Crystal, Symmetry, Functional, DOS at the Fermi level [per eV per atom]
Sr2CdZn4Sn3, P-4m2, r²SCAN, 0.28
CaLa3Rh2, "C2/m, no. 12", r²SCAN, 0.78
Sc4RhZnGa2, "R-3m, no. 166", r²SCAN, 0.49
La5Au2, "C2/c, no. 15", r²SCAN, 1.03
Ta3WMo8, "P1, no. 1", r²SCAN, 0.43
YCoRuP2, "I-4m2, no. 119", r²SCAN, 0.41
YAgAu6, "C2/m, no. 12", r²SCAN, 0.34
Pd8Cu2Te, "C2/m, no. 12", r²SCAN, 0.51